orthorhombic CdTi₂O₅ [Cmcm, orthorhombic], (111) slab / r2SCAN / E_surf 0.91 J/m^2
orthorhombic Ca₂CdSb₂ [Pnma, orthorhombic], wavelength: 430, thickness: 400, diameter: 20, bias: 0.8, gap: HSE06, bands: semilocal, shift: 0.38 / HSE06, with r2SCAN's spin-orbit correction and a shift set by hand (remark: with an input set by hand) / calculated energy gap of the photodiode's absorbing layer 0.83 eV